Simulation summary

r²SCAN predicts that the Frank partial of interstitial type in ZnSe (space group F-43m) (Burgers vector 1/3⟨111⟩, line along ⟨110⟩, fault plane (111), lowest core structure found, dipole array with cores 20 Å apart) (remark: not checked against measurements) has a shortest Zn-Se bond (at the Zn core) of 2.39 Å, a longest Zn-Se bond (at the Zn core) of 2.63 Å, a shortest Zn-Zn bond (at the Zn core) of 2.38 Å and a longest Zn-Zn bond (at the Zn core) of 2.54 Å.